DFT results

We ran LAK on r²SCAN geometries on an O atom (bonded to 2 In and 2 Ga; 3.42 Å from the defect) at an O vacancy (charge +2; the missing O was bonded to 1 In, 1 Ga and 2 Zn; nearest metals Ga at 2.5 Å, In at 2.6 Å, Zn at 2.6 Å, Zn at 3.4 Å and Ga at 3.5 Å) in amorphous 1:2:1 indium-gallium-zinc oxide (remark: such values missed their lab check; a learned potential made the glass; the sign means little, as η is near 1) and found that its C_Q(¹⁷O) is 2.11 MHz.

We ran DFT (r2SCAN) on an O atom (bonded to 3 In and 1 Ga; 3.21 Å from the defect) at an O vacancy holding one H (charge +1; as H on metal; the missing O was bonded to 2 In and 2 Ga; nearest metals Ga at 1.6 Å, In at 2.2 Å, In at 2.3 Å, Ga at 2.6 Å and Ga at 3.6 Å) in amorphous In-Ga-O with In:Ga = 1:1 (remark: such values missed their lab check; a learned potential made the glass) and found that its C_Q(¹⁷O) is -2.90 MHz and its EFG asymmetry parameter η is 0.37.